SrCoPd in P21/m by DFT-r2SCAN → calculated bandgap 0.00 eV